{"formula": "2L BN (parallel stacking, Ab Bc → Ab Ca sliding)", "case": "under -4% biaxial strain, stacking listed bottom to top, anions in uppercase", "xc": "DFT-LDA", "remark": "not checked against measurements", "a (constrained to the lattice constant of an identically strained monolayer) [Å]": 2.390, "change in the electrostatic potential discontinuity, top-side minus bottom-side vacuum [mV]": -244.3, "reversible 2D polarisation P_⊥ (half the absolute change in perpendicular dipole moment per unit area) [pC/m]": 1.082, "energy barrier for interlayer sliding [meV per unit cell]": 3.84, "sliding energy barrier per unit area [meV/Å²]": 0.777, "interlayer shear strength [MPa]": 280}
{"formula": "near-interface interstitial H atom in the Al₂SiO₅-on-GaN(0001) stack", "case": "5.1 Å into the GaN from interface 2, the N face, (000-1), of GaN against Al2SiO5, bonded to 1 Ga + 1 N at charge +1, bonded to 3 Ga at charge -1", "xc": "HISS", "remark": "one site in one model; the same calculation in HSE06 missed its lab check", "spacing of the (q/q−1) and (q+1/q) charge transition levels, U_eff = ε(q/q−1) − ε(q+1/q), at q = 0 [eV]": -1.86}
{"formula": "β-ZrF4(100) with one added ZrF4 unit", "case": "reaction Zr* + 4 F* + 4 Hhfac(g) → Zr(hfac)4(g) + 4 HF(g) at the added Zr atom (originally bonded to 6 F), 1.54 nm² cell", "xc": "RPBE//r²SCAN+rVV10", "remark": "r2SCAN+rVV10 missed its lab check on which materials etch", "overall reaction energy per atom removed [eV]": 1.20}
{"formula": "the fourth intermediate in the aqueous cleavage of the Ge-O bond of Ge(OH)F2-OGe(OH)3 (a cluster model of GeO2) by H2O2 (keeping its O-O bond)", "case": "3 further explicit waters, etchant at 1 mol/L, associative path; at this point: adduct", "xc": "ωB97M-V/SMD//B3LYP-D4", "WBI of the Ge–O bond to the leaving group": 0.34, "net atomic charge of the germanium centre from intrinsic atomic orbitals [e]": 1.77, "leaving-oxygen IAO charge [e]": -0.79}
{"formula": "m-ZrO₂", "case": "F–H defect pair (F_O–Hᵢ), charge +1, spin 1/2, on the O site with 3 Zr at a mean 2.09 Å, about C1 symmetry, nucleus: Zr with 6 O at 2.11 to 2.21 Å and 1 F at 2.23 Å, with the most spin", "xc": "DD-PBE0 on HSE06 geometries", "remark": "hardly checked against measurements for such a metal; this charge is never the stable one; the orbital term is left out, and may be large; the isotropic part lacks core polarization", "axial hyperfine parameter b of ⁹¹Zr (defined by A∥ = a + 2b) [MHz]": -13.4}
{"formula": "NiAl", "sg": "Pm3̄m, #221", "case": "under [100] uniaxial compressive stress", "xc": "r²SCAN", "transverse strain perpendicular to the loading direction and to [010] at 0.8% compressive strain [%]": 0.3, "transverse strain perpendicular to the loading direction and to [010] at 2% compressive strain [%]": 0.8, "transverse strain perpendicular to the loading direction and to [010] at 4% compressive strain [%]": 1.6, "transverse strain perpendicular to the loading direction and to [010] at 6% compressive strain [%]": 2.4, "transverse strain perpendicular to the loading direction and to [010] at 8% compressive strain [%]": 3.2, "transverse strain perpendicular to the loading direction and to [010] at 10% compressive strain [%]": 4.0}
{"formula": "Si0.5Ge0.5(100)-(2×1), with one H on each dimer atom versus amorphous SiO2 with 4.1 OH per nm²", "case": "initial uptake of HfCl4 after the inhibitor (dimethylamino)trimethylsilane (100 Pa; a layer with a one-molecule gap in each cell wherever it stays), precursor at 10 Pa", "xc": "transition-state theory on HSE06-D3(BJ)//r²SCAN+rVV10 (no better than guessing on published processes)", "remark": "r2SCAN+rVV10 missed its lab check on sticking probabilities; first steps on ideal surfaces, not a film's selectivity; one patch of a glass that a learned potential made; the limits are for a further step that takes 1 s or no time; the slab has a lower form; this approach missed its lab check on selectivity; uptake on SiO2 may be too high", "common logarithm of the uptake rate on H-terminated SiGe normalized to that on SiO₂ (lower limit, 150 °C)": -11.2, "common logarithm of the uptake rate on H-terminated SiGe normalized to that on SiO₂ (lower limit, 250 °C)": -8.9, "upper limit of log10(uptake rate on H-terminated SiGe / uptake rate on SiO₂) at 150 °C": -8.9, "upper limit of log10(uptake rate on H-terminated SiGe / uptake rate on SiO₂) at 250 °C": -7.2}
{"formula": "the reaction SiH3SiH* → SiH3* + SiH* on Si/Ti-terminated C54-TiSi2(131) (axes a < b < c)", "xc": "harmonic transition-state theory on RPBE//rev-vdW-DF2", "remark": "an adsorbate has partly split", "log10 of the rate constant of the forward reaction in s⁻¹ at 200 °C": 11.4, "log10 of the rate constant of the forward reaction in s⁻¹ at 300 °C": 11.6, "log10 of the rate constant of the forward reaction in s⁻¹ at 400 °C": 11.8}
{"formula": "monoclinic HfO2", "sg": "P21/c", "case": "W on Hf's site, charge +1, spin 1/2, about C1 symmetry, nucleus: Hf with 7 O at 2.03 to 2.23 Å, 3.92 Å from the atom with the most spin", "xc": "DD-PBE0 on HSE06 geometries", "Voronoi spin population of the atom [electrons]": 0.004}
{"formula": "4H-SiC", "case": "vacancy–H defect pair (V_Si–Hᵢ), 4H polytype, charge -3, Cs symmetry, local vibrational mode: the highest of 3 found about its light atoms, mainly a stretch of C-H", "xc": "PBEsol at r²SCAN's lattice", "remark": "further local modes may be missing", "harmonic wavenumber ν̃ [cm^-1]": 2789}
{"formula": "vitreous Zr₂Al₂O₇", "case": "reaction Al-O + HF → Al-F + H-O of one molecule with one Al-O bond, one representative site: d(Al–O) = 2 Å, attacked Al neighbors 6 O, leaving O neighbors 2 Al + 1 Zr, ∠Al–O–X = 98°, 126° from this bond", "xc": "PBE0-D3(BJ) on r²SCAN+rVV10 geometries", "remark": "a learned potential made the glass", "calculated HOMO–LUMO gap at Γ of the initial molecule-free cell [eV]": 5.81}
{"formula": "Ni2ZrSn", "sg": "Fm-3m", "case": "r2SCAN structure", "xc": "PBEsol + Boltzmann transport with a constant mean free path", "remark": "the same calculation in r2SCAN missed its lab check", "n_H(295 K) from the magnitude of the mean Hall coefficient [×10²² cm⁻³]": 1.96, "Hall mobility per nm of mean free path at 295 K [cm2/V·s]": 2.36}
{"formula": "bare Si(100), with buckled dimers (p(2×2))", "case": "C atom (bonded to 3 H and Si; one of 3 alike) of intact adsorbed SiMe3(NMe2), coverage 0.85 per nm²", "xc": "PBEsol ΔSCF on r²SCAN+rVV10 geometries", "remark": "not checked against measurements", "XPS chemical shift of C 1s with respect to C bonded to 3 H and one Si in gaseous (dimethylamino)trimethylsilane [eV]": -0.12}
{"formula": "acac adsorbed on Sc/Si-terminated ScSi(010) (axes c < a < b)", "case": "acac: acetylacetonate", "xc": "rev-vdW-DF2", "remark": "this method missed its lab check; the program warned about an electronic state", "formation energy E_f with respect to gaseous CH₄, H₂O and H₂ [eV]": 2.17}
{"formula": "the reaction RuH(PF3)3* → Ru(PF3)3* + H* on Ru(0001)", "xc": "rev-vdW-DF2", "remark": "this method puts whole depositions too far uphill", "reaction energy relative to isolated adsorbed species, without coadsorbate interactions [eV]": -0.15}
{"formula": "HfSe₂(1L)/In₂S₃(1L) stack (polar In₂S₃, α-In₂Se₃ prototype)", "case": "1×1-on-1×1 interface, polar layer strained to the common lattice, its dipole oriented away from the HfSe₂ adjoining its hexacoordinate side", "xc": "r²SCAN+rVV10", "remark": "not checked against measurements", "VBM energy difference ΔE_VBM (HfSe₂ minus polar layer) [eV]": 1.271, "E_v of HfSe₂ (vacuum level below the polar layer set to zero) [eV]": -4.297, "CBM offset ΔE_CBM of HfSe₂ referenced to the polar layer [eV]": 0.439, "conduction-band minimum (CBM) energy of HfSe₂, with the vacuum level below the polar layer set to zero [eV]": -3.405}
{"formula": "fluorinated rutile SnO2(110), with 9.3 F per nm²", "case": "reaction Sn* + 4 F* + 2 Sn(acac)2(g) → Sn vacancy + SnF2(acac)2(g) + 2 SnF(acac)(g) at a top Sn atom (originally bonded to 5 O and 1 F), 1.29 nm² cell", "xc": "rev-vdW-DF2//r²SCAN+rVV10", "remark": "r2SCAN+rVV10 missed its lab check on which materials etch; sensitive to the slab's thickness", "overall reaction energy per atom removed [eV]": 3.41}
{"formula": "gas-phase reaction [Mg(OtBu)2]2 → 2 Mg(OtBu)2", "xc": "r²SCAN-D4//PBE0-D3(BJ)", "remark": "not checked against measurements", "heat of dissociation at 298 K [kJ/mol]": 303.0}
{"formula": "Cl-terminated Si₀.₅Ge₀.₅(100)-(2×1) (one Cl per dimer atom)", "case": "reaction AsH3 → AsH2* + H*, supercell area 1.22 nm², p_gas = 10 Pa", "xc": "transition-state theory on rev-vdW-DF2//r²SCAN+rVV10", "remark": "this method missed its lab check on sticking probabilities; one random arrangement of the alloy; the product can fall back, so it assumes a further step that takes 1 s; with estimated vibrations", "log10(r_net / s⁻¹) per site at 150 °C, competing reactions neglected": -16.5, "log10(r_net / s⁻¹) per site at 250 °C, competing reactions neglected": -15.7, "log10(r_net / s⁻¹) per site at 350 °C, competing reactions neglected": -15.2, "log10(r_net / s⁻¹) per site at 450 °C, competing reactions neglected": -14.9}
{"formula": "zincblende InP", "case": "Mg replacing In (MgIn)", "xc": "HSE", "shortest Mg–P separation, defect charge -1 [Å]": 2.51, "Mg dopant offset from the lattice site at q = -1 [Å]": 0.05}
{"formula": "Y in place of Zr paired with a vacancy of O at the 180° domain wall on (010) in polar orthorhombic (Pca21) ZrO2", "case": "with the tetragonal pattern reversed and the polar layers in register, which is locally Pbca, charge +1, defect at (0, 0, 0) and (-0.25, -0.25, -0.25) of the non-polar parent's cell, 3-fold O site, one defect per 54 Å² of wall, wall moving with oxygen crossing the cation plane", "xc": "HSE06 on r²SCAN+rVV10 geometries", "remark": "not checked against measurements", "domain-wall propagation barrier in the absence of the defect, at equal wall area [eV]": 0.768}
{"formula": "a shorted capacitor of wurtzite Al0.67Sc0.33N (0001) between Al(111) electrodes", "case": "8 cation planes thick, ordered alloy with zigzag chains of the rarer cation, fcc Al strained to fit the film, abrupt single-domain model, with 1/3 N removed for each outermost cation at its top interface, polarized toward the top interface", "xc": "PBEsol on r²SCAN+rVV10 geometries", "remark": "the same calculation in HSE06 missed its lab check; an electrode reconstructed", "electron barrier Φ_e at the interface with negative bound polarization charge [eV]": 0.64, "electron barrier height for polarization directed toward the interface [eV]": 0.31, "p-type Schottky barrier with polarisation pointing away from the interface [eV]": 2.10, "hole injection barrier at the electrode to which the polarization points [eV]": 2.43}
{"formula": "gaseous InCl2(dmae)⁺", "case": "doublet, rearranged, cation of: dichloro(2-dimethylaminoethoxo)indium", "xc": "ωB97X-D3(BJ)", "net Hirshfeld charge on the In atom [e]": 0.75, "minimum Hirshfeld atomic charge q(Cl) [e]": -0.19, "highest net charge on an individual chlorine atom from Hirshfeld population analysis [e]": -0.17, "unpaired spin population on indium from Hirshfeld analysis": 0.00, "Hirshfeld ρ_s per Cl atom": 0.00}
{"formula": "clean Si(001)-(2×1) surface", "case": "neutral Ga atom on Si's site, 2.36 nm² surface cell", "xc": "r²SCAN+rVV10", "remark": "includes a rearrangement of the surface", "mean length of the Ga atom's bonds to the host (in the fourth atomic layer (under a dimer row)) [Å]": 2.42}
{"formula": "ordered In₀.₁₂₅Al₀.₈₇₅N", "sg": "Cm, #8", "case": "interstitial B (Bᵢ), atomically ordered alloy", "xc": "DD-RSH-CAM", "remark": "a lower state may be missing; this method missed its lab check on levels", "PL FWHM (300 K, hole capture, initial charge +2) [eV]": 0.85}
{"formula": "LaIrSi₃", "sg": "I4mm, #107", "case": "relaxed using the r2SCAN functional", "xc": "LAK", "(ρ₀λ)_a, constant mean free path [×10⁻¹⁶ Ω m²]": 20.0, "(ρ₀λ)_c, constant mean free path [×10⁻¹⁶ Ω m²]": 17.9, "resistivity times electron mean free path (same λ for all states, from the directional mean of the conductivity) [×10⁻¹⁶ Ω m²]": 19.2}
{"formula": "Al-terminated L12 Al3Sc(100) roughened by a half-monolayer strip of its own atoms between two straight steps", "case": "steps about 12.3 Å apart, 100 Å² surface cell", "xc": "PBEsol + Boltzmann transport", "remark": "the same calculation in r2SCAN missed its lab check on pure metals", "surface diffuseness 1 − p (0 = fully specular)": 0.544, "direction-averaged (ρ − ρ_bulk)·d per surface of a thick film [μΩ cm nm]": 14.48, "thick-film resistivity increase times thickness per surface for current along [010], parallel to the steps [μΩ cm nm]": 8.75, "per-surface coefficient of the 1/thickness term in thick-film resistivity along [001], across the steps [μΩ cm nm]": 20.18}
{"formula": "gas-phase reaction AlBr3(CO) → AlBr3 + CO", "xc": "a collision-limit estimate on r²SCAN-D4//PBE0-D3(BJ)", "remark": "not checked against measurements", "log10 of the upper-bound first-order rate constant (s⁻¹) in the high-pressure limit at 200 °C": 11.2, "log10 of the upper-bound first-order rate constant (s⁻¹) in the high-pressure limit at 300 °C": 12.2, "log10 of the upper-bound first-order rate constant (s⁻¹) in the high-pressure limit at 400 °C": 13.0}
{"formula": "w-AlN", "case": "Au replacing Al (AuAl), ground-state structure at each charge state q", "xc": "DD-r²SCAN", "remark": "not checked against measurements", "lowest principal elastic dipole moment at charge 0 (positive sign: defect expands the lattice) [eV]": 9.4, "P_2 (q = 0), elastic dipole tensor eigenvalue with P_1 ≤ P_2 ≤ P_3 (positive for expansion) [eV]": 11.3, "P_1 in the 0 charge state (elastic dipole principal values ordered P_1 ≥ P_2 ≥ P_3, positive for dilatation of the crystal) [eV]": 17.3}
{"formula": "wurtzite GaN", "sg": "P63mc", "case": "As on N's site next to a vacancy of Ga, charge -2, spin 1/2, about Cs symmetry, nucleus: As with 3 Ga at 2.36 to 2.37 Å, part of the defect and with the most spin", "xc": "HSE", "remark": "the isotropic part lacks core polarization; in a test radical the isotropic part was over 25% off the all-electron value", "⁷⁵As isotropic hyperfine coupling constant a_iso [MHz]": 1984, "b(⁷⁵As) (anisotropic hf term, A∥ = a + 2b) [MHz]": 107}
{"formula": "the Σ11 (332)[1-10] symmetric tilt grain boundary in bcc Fe", "xc": "r²SCAN", "remark": "this method missed its lab check; r2SCAN probably overstates its magnetism", "interfacial energy of the grain boundary [J/m2]": 1.194, "excess volume normalized by grain boundary area [Å]": 0.20}
{"formula": "the aqueous oxidation of the Ge-H bond of GeH(GeH3)2-H (a cluster model of germanium) by H2O2 with NH3", "case": "3 further explicit waters, etchant at 1 mol/L, its parts already together, one-step oxidation", "xc": "LC-ωPBE-D3(BJ)/SMD//B3LYP-D4", "remark": "this method missed its lab check; B3LYP-D4 and ωB97M-V disagree, so the saddle may be misplaced; ωB97M-V's barriers for Ge and SiGe are far above those from measured etch rates", "Gibbs energy of activation at 25 °C taken as the largest increase from the reactants or any preceding minimum [kJ/mol]": 174.7, "common logarithm of the transition-state theory (TST) rate per bond per second with 1 molar pre-associated etchant at 25 °C": -17.8}